cristobalite-type BPO4 (I-4), neutral O vacancy, 30-atom cell, from the pure elements | DFT (r2SCAN) | formation energy 4.85 eV
InGaAlAs3 (Pm), neutral antisite Al on the Ga sublattice (site 1 of 2), 24-atom cell, chemical potentials of the pure elements | MACE-MPA-0 (machine-learned potential) | formation energy -0.25 eV
4H-Ge (P6_3/mmc), neutral vacancy (site 1 of 2), 32-atom cell, chemical potentials of the pure elements | DFT (PBEsol) (remark: doubtful: it includes the strain energy of another functional's geometry) | formation energy 2.12 eV
Ga3AlN4 (P-43m), neutral antisite Ga on the Al sublattice, 32-atom cell, chemical potentials of the pure elements | WC (remark: doubtful: it includes the strain energy of another functional's geometry) | formation energy 1.86 eV
InCu7O4 (C2/m), neutral Cu vacancy (site 4 of 4), 24-atom cell, from the pure elements | DFT (r2SCAN) | formation energy 0.59 eV
BeZn2S3 (P3m1), neutral Zn vacancy (site 1 of 2), 24-atom cell, chemical potentials of the pure elements | PET-OMat-S (machine-learned potential) | formation energy 3.86 eV
LiInSnO4 (Pmc2_1), neutral Li vacancy, 28-atom cell, chemical potentials of the pure elements | DFT (PBEsol) (remark: doubtful: it includes the strain energy of another functional's geometry) | formation energy 4.81 eV
PtS2, neutral S-on-Pt antisite in a sheet, 36-atom cell, Pt-rich | MACE-MPA-0 (machine-learned potential) | formation energy 2.46 eV
InAlNSb (P3m1), neutral antisite Sb on the Al sublattice, 36-atom cell, chemical potentials of the pure elements | vdW-DF-C09 (remark: doubtful: it includes the strain energy of another functional's geometry) | formation energy 2.40 eV
sinoite (Si2N2O), neutral Si interstitial, 30-atom cell, chemical potentials of the pure elements | DFT (r2SCAN) (remark: doubtful: it includes the strain energy of another functional's geometry) | formation energy 5.86 eV
TaWS2Se2 (P3m1), neutral W vacancy, 24-atom cell, chemical potentials of the pure elements | DFT (PBE) (remark: doubtful: it includes the strain energy of another functional's geometry) | formation energy 4.93 eV
Hf2SSeTe2 (Cm), neutral Te interstitial, 36-atom cell, chemical potentials of the pure elements | PBE+D3(BJ) | formation energy 2.03 eV
TaW2Mo2N5 (P-6m2), neutral Mo vacancy, 40-atom cell, from the pure elements | DFT (PBEsol) (remark: doubtful: it includes the strain energy of another functional's geometry) | formation energy 0.05 eV
SnZnSSe (R3m), neutral Se-on-S antisite, 28-atom cell, from the pure elements | rev-vdW-DF2 | formation energy 0.38 eV
CdHgSSe (P3m1), neutral Hg vacancy, 36-atom cell, from the pure elements | DFT (PBE) | formation energy 2.09 eV
D0c Pt3Al, neutral Pt vacancy (site 1 of 2), 32-atom supercell, Pt-rich conditions | PET-OMat-S (machine-learned potential) | formation energy 1.60 eV
TiMoS2Se2 (P3m1), neutral F interstitial defect, 24-atom cell, chemical potentials of the pure elements | DFT-LDA (remark: doubtful: it includes the strain energy of another functional's geometry) | formation energy -2.88 eV
LuH2 (I4/mmm), neutral H interstitial, biaxially strained by -2% in the (001) plane, supercell of 24 atoms, hydrogen-rich | PET-MAD-S 1.6 (machine-learned potential) | formation energy -0.19 eV
InGaAl2O6 (R3), neutral antisite In on the Al sublattice (site 1 of 2), 40-atom cell, chemical potentials of the pure elements | PBEsol+D3 (remark: doubtful: it includes the strain energy of another functional's geometry) | formation energy 4.13 eV
Ge5Si (Cm), neutral Si vacancy, 30-atom supercell, Ge-rich conditions | DFT (PBE) | formation energy 2.45 eV
CdHg2S3 (P3m1), neutral S interstitial, 24-atom cell, from the pure elements | revPBE (remark: doubtful: it includes the strain energy of another functional's geometry) | formation energy 2.01 eV
Ge5Sn (P3m1), neutral Ge vacancy (site 3 of 5), 24-atom supercell, Sn-rich conditions | DFT (PBEsol) | formation energy 2.23 eV
C15 CaAl2 (Fd-3m), neutral Al-on-Ca antisite, 24-atom cell, Al-rich | DFT (r2SCAN) | formation energy 0.85 eV
CuCrSe2 (R3m), neutral Cr vacancy, 28-atom cell, chemical potentials of the pure elements | PET-OMat-S (machine-learned potential) | formation energy 1.51 eV